DFT results

1. ordered Ga0.5Al0.5Bi in P-4m2, #115, fixed GaAlSb2 cell: PBE (remark: doubtful) single-crystal elastic constant C44 23.11 GPa, Poisson's ratio from the Hill-averaged bulk and shear moduli 0.363, aggregate compressional wave velocity VP 3.407 km s⁻¹, S-wave velocity of the polycrystalline material 1.578 km s⁻¹, elastic Debye temperature θD 170.0 K
2. Cd1 Cs2 O3 Zn1 in Pc, #7, (100) plane strained biaxially by +2%: SevenNet-l3i5+D3(BJ) (machine-learned potential) volume 19.6 Å³/atom
3. Fe3 Mn1 in Pm-3m, #221, (001) plane strained biaxially by +1%: PBEsol (remark: doubtful) mass density 9.193 g/cm³, mean nearest-neighbor separation 2.414 Å, shortest bond length from Mn to its first coordination sphere 2.414 Å, longest Mn bond length in the first coordination shell 2.439 Å, strain perpendicular to the (001) plane -1.160 %
4. ordered In0.5Al0.5N in P3m1, #156: PBEsol mass density 5.458 g/cm³, mean nearest-neighbor separation 1.954 Å, a-axis lattice constant 3.307 Å, cell length c 5.454 Å, Al-site bond distance averaged over the first neighbor shell 1.868 Å
5. InSnTe2 in P4/mmm, +1% biaxial strain in the (001) plane, other dimensions held: WC calculated E_gap 0.00 eV
6. ordered NbAs0.5P0.5 in Imm2, #44, (001) plane strained biaxially by -2.25%: LDA electronic density of states near the Fermi level (within about 0.2 eV) 0.192 states/eV per atom, strain-induced change in total energy 19.40 meV per atom, mean biaxial stress (tension positive) -8.458 GPa
7. Ba1 Bi1 Mn1 P1 in I4/mmm, #139: TPSS largest single-site spin moment (m_max) 3.510 μB
8. Cr3 N7 Zr4 in C2/m, #12, -3% uniaxial strain parallel to [100]: PBEsol volume 10.4 Å³/atom